Calculated properties

crystal; symmetry; case; functional; remark; result
La2O3; P-3m1; A-type structure, in shear on (11-20) along [0001], other stresses relaxed; DFT-r2SCAN; the indices depend on the axes' setting, which may be turned 180° about c from the usual one; "Cauchy shear stress τ under 1.4% shear deformation 0.56 GPa; Cauchy shear stress τ under 3.5% shear deformation 1.41 GPa; Cauchy shear stress τ under 7% shear deformation 2.78 GPa; Cauchy shear stress τ under 10.5% shear deformation 4.00 GPa; Cauchy shear stress τ under 14% shear deformation 4.94 GPa; Cauchy shear stress τ under 17.5% shear deformation 5.54 GPa"
Si (silicon); Fd-3m; pure shear stress on the (110) plane in the [1-10] direction; DFT-r2SCAN; -; Cauchy shear stress τ under 42% shear deformation 10.1 GPa
Fe (iron); Im-3m; pure shear stress on the (112) plane in the [-1-11] direction; DFT-PBEsol; functionals differ widely for this metal; "Cauchy shear stress τ under 19% shear deformation 8.84 GPa; Cauchy shear stress τ under 21% shear deformation 8.72 GPa; Cauchy shear stress τ under 24.5% shear deformation 7.59 GPa"
AlN (aluminum nitride); P63mc; ordered Ca-for-Al substitution (1 per 8 Al sites), wurtzite structure, neutral Al7CaN8 cell of symmetry Cm, in shear on (10-10) along [-12-10], other stresses relaxed; RPBE; the cell distorts with no load, and only one orientation of that was followed; "Cauchy shear stress τ under 1.4% shear deformation 1.18 GPa; Cauchy shear stress τ under 3.5% shear deformation 2.90 GPa; Cauchy shear stress τ under 7% shear deformation 5.54 GPa; Cauchy shear stress τ under 10.5% shear deformation 7.75 GPa; Cauchy shear stress τ under 14% shear deformation 9.40 GPa; Cauchy shear stress τ under 15.8% shear deformation 10.0 GPa"
SiO2 (silica); P3121; α-quartz structure, (11-20)[0001] shear, all other stress components relaxed; RPBE; the indices depend on the axes' setting, which may be turned 180° about c from the usual one; "Cauchy shear stress τ under 8.8% shear deformation 3.96 GPa; Cauchy shear stress τ under 10.5% shear deformation 4.96 GPa; Cauchy shear stress τ under 14% shear deformation 7.08 GPa; Cauchy shear stress τ under 17.5% shear deformation 9.24 GPa; Cauchy shear stress τ under 21% shear deformation 11.4 GPa; Cauchy shear stress τ under 24.5% shear deformation 13.7 GPa"
NiAl (nickel monoaluminide); Pm-3m; pure shear stress on the (110) plane in the [001] direction; DFT-PBEsol; -; "Cauchy shear stress τ under 1.4% shear deformation 1.74 GPa; Cauchy shear stress τ under 3.5% shear deformation 4.32 GPa; Cauchy shear stress τ under 7% shear deformation 8.40 GPa; Cauchy shear stress τ under 10.5% shear deformation 11.8 GPa; Cauchy shear stress τ under 14% shear deformation 14.5 GPa; Cauchy shear stress τ under 17.5% shear deformation 16.1 GPa"
Al; Fm-3m; under a constant hydrostatic tension of 2 GPa, in shear on (111) along [11-2], other stresses relaxed, stress and strain counted from the hydrostatic state; RPBE; -; "Cauchy shear stress τ under 1.4% shear deformation 0.32 GPa; Cauchy shear stress τ under 3.5% shear deformation 0.77 GPa; Cauchy shear stress τ under 7% shear deformation 1.50 GPa; Cauchy shear stress τ under 10.5% shear deformation 2.02 GPa; Cauchy shear stress τ under 14% shear deformation 2.39 GPa"
Ge (germanium); Fd-3m; ordered Si-for-Ge substitution (1 per 8 Ge sites), Ge7Si (P-43m), uncharged cell, pure shear stress on (111) along [11-2], other stresses zero; DFT-PBEsol; -; "Cauchy shear stress τ under 1.4% shear deformation 0.59 GPa; Cauchy shear stress τ under 3.5% shear deformation 1.43 GPa; Cauchy shear stress τ under 7% shear deformation 2.65 GPa; Cauchy shear stress τ under 10.5% shear deformation 3.56 GPa; Cauchy shear stress τ under 14% shear deformation 4.24 GPa; Cauchy shear stress τ under 17.5% shear deformation 4.73 GPa"
ZrB2 (zirconium diboride); P6/mmm; AlB2-type crystal, [-1-123] shear loading on (11-22), cell otherwise free to relax; RPBE; -; Cauchy shear stress τ under 42% shear deformation 36.3 GPa
InP (indium phosphide); F-43m; ordered Ga-for-In substitution (1 per 8 In sites), In7GaP8 (F-43m), uncharged cell, pure shear stress on (111) along [11-2], other stresses zero; DFT-r2SCAN; -; "Cauchy shear stress τ under 21% shear deformation 3.98 GPa; Cauchy shear stress τ under 24.5% shear deformation 4.31 GPa; Cauchy shear stress τ under 28% shear deformation 4.57 GPa; Cauchy shear stress τ under 31.5% shear deformation 4.78 GPa; Cauchy shear stress τ under 35% shear deformation 4.92 GPa; Cauchy shear stress τ under 38.5% shear deformation 4.96 GPa"
TaN (tantalum nitride); P-6m2; WC-type crystal, [11-2-3] shear loading on (11-22), cell otherwise free to relax; DFT-r2SCAN; -; "Cauchy shear stress τ under 21% shear deformation 49.7 GPa; Cauchy shear stress τ under 24.5% shear deformation 52.4 GPa; Cauchy shear stress τ under 28% shear deformation 51.3 GPa"
GaAs (gallium arsenide); F-43m; ordered Mg-for-Ga substitution (1 per 8 Ga sites), Ga7MgAs8 (F-43m), uncharged cell, pure shear stress on (111) along [11-2], other stresses zero; DFT-r2SCAN; -; "Cauchy shear stress τ under 21% shear deformation 4.20 GPa; Cauchy shear stress τ under 24.5% shear deformation 4.57 GPa; Cauchy shear stress τ under 28% shear deformation 4.84 GPa; Cauchy shear stress τ under 31.5% shear deformation 4.93 GPa; Cauchy shear stress τ under 33.2% shear deformation 4.85 GPa; Cauchy shear stress τ under 35% shear deformation 4.71 GPa"